DFT results

We ran r2SCAN on Sn incorporated on the Si sublattice where Si-terminated CoSi2(111) meets Ru(0001) in a coincidence lattice (minimum-energy site, one solute / 0.86 nm², 7:13 surface supercell match, θ = 5.2°, Ru strains 2% and 2%) (remark: an idealized interface, with no sites tried inside the Ru) and found that its d_min(Sn-Co) at the Sn solute is 2.47 Å, its d_min(Sn-Si) at the Sn solute is 2.69 Å, its Bader charge of the tin solute is 0.57 e and its Voronoi volume of the Sn solute is 15.7 Å³.
We ran HSE06 ΔSCF on r²SCAN+rVV10 geometries on an Al atom (bonded to 3 C, and to O of the surface) of intact adsorbed Al(iBu)3 on hydroxyl-terminated α-Al2O3(0001) at a bridging OH coverage of 15.3 nm⁻² (adsorption density 0.73 nm⁻²) (remark: its lab check passed, but had no case like this; its calibration, in a metal, may not carry over) and found that its Al 2p3/2 binding energy (referenced to the vacuum level of the adsorbate-free surface, calibrated to one measured line) is 76.60 eV.